Formula & Case & Theory & Remark & Result \\
\hline
amorphous In-Ga oxide (In:Ga = 1:2) & In atom (with a share of the trapped electrons; neighbours O at 2.13, 2.16, 2.16 and 2.17 Å; nearest metal In at 3.06 Å; 2.77 Å from the defect) at interstitial H (charge -1; as a hydroxyl; nearest metals Ga at 2.4 Å, In at 2.8 Å, Ga at 2.9 Å, Ga at 3.1 Å and Ga at 3.4 Å) & r2SCAN meta-GGA & a learned potential made the glass; metals trap two of the electrons, and in HSE06 such forms are almost never as stable as charge +1 & defect-induced increase in the s-electron population of the atom's sphere 0.06 \\
InSb (F-43m) with Ge on 3.12% of the In sites (4.5×10²⁰ cm⁻³) & periodic array of neutral dopants, at the undoped r2SCAN+rVV10 lattice, no spin-orbit coupling & r2SCAN meta-GGA & not checked against measurements & Fermi energy measured from the bottom of the conduction band for rigid filling of the undoped host bands with as many electrons 0.942 eV; density of states at the Fermi energy for a rigid-band model of the pristine host with equal electron density 2.6e+21 per eV per cm³ \\
IrO(CH$_2$CHCH$_2$) on the (100) surface of iridium & - & rev-vdW-DF2 & this method missed its lab check & formation energy relative to Ir(s), CH$_4$(g), H$_2$O(g) and H$_2$(g) 2.50 eV \\
Si dangling bond backed by two C and one O near the interface of SiO$_2$ on the (001) face of 3C-SiC & 0.8 Å into the 3C-SiC from interface 1, total charge 0, reaction: Si• + H2O → Si-OH + H & HISS & one path at one site in one model; the bonds that change differ from those named; the products have a lower arrangement; not checked against measurements & energy change from the isolated neutral dangling bond and gaseous H$_2$O to the final state 1.49 eV \\
amorphous Ga-Zn mixed oxide with a molar Ga-to-Zn ratio of 1:5 & H atom (neighbours Zn at 1.67 Å (which has 3 O), Zn at 1.80 Å (4 O); nearest O at 2.71 and 2.86 Å) at interstitial H (charge -1; as H on metal; nearest metals Zn at 1.7 Å, Zn at 1.8 Å, Zn at 2.9 Å, Zn at 3.0 Å and Ga at 3.1 Å) & r2SCAN meta-GGA & such values missed their lab check, which had only other elements; a learned potential made the glass; usually not the lowest form at this charge & ²H quadrupolar coupling constant (C_Q) 0.057 MHz; quadrupolar asymmetry 0.27 \\
InGaZnO$_4$ (amorphous, low density, 4.75 g/cm³) & O atom (bonded to 2 In, 1 Ga and 1 Zn; 3.37 Å from the defect) at an O vacancy with one H 4.3 Å away (charge +1; as H on metal; the missing O was bonded to 2 In and 1 Ga; the metals nearest to the vacant site are Ga at 1.9 Å, In at 2.4 Å, In at 2.9 Å, Zn at 3.3 Å and Zn at 4.0 Å) & LAK on r²SCAN geometries & such values missed their lab check; a learned potential made the glass; the sign means little, as η is near 1 & ¹⁷O quadrupole coupling C_Q (eQV_zz/h) 0.70 MHz \\
(0001)-oriented α-Al$_2$O$_3$ with a hydroxylated surface (15.3 bridging OH sites/nm²) & band of the antisymmetric Hf-O stretch of OH bonded to Hf (mixed with the bend of OH bonded to Hf; the higher in wavenumber of 2 such; one mode per cell) at the reacting site before the step O-H* + O-Hf(OH)3* → (O)2Hf(OH)2* + H2O (earlier: HfCl4 binds at O-H and loses Cl as HCl, then H2O replaces the grafted group's Cl with OH, releasing HCl (three times)), 1.4 nm² cell & r²SCAN+rVV10 & not checked against measurements & IR intensity per cell from the dynamic dipole normal to the surface 0.3 km/mol \\
pristine Cu(111) & surface Cu atom (bonded to 9 Cu, and to C of the adsorbate; level with the adsorbate-free surface's top heavy atom) beside intact adsorbed dicobalt hexacarbonyl tert-butylacetylene, coverage 0.67 per nm² & r²SCAN on r²SCAN+rVV10 geometries & partly dissociated, with a bond stretched by over 18% & ground-state Bader charge of Cu 0.11 e; Bader charge on Cu in the core-hole state, including the charge of the hole 0.61 e \\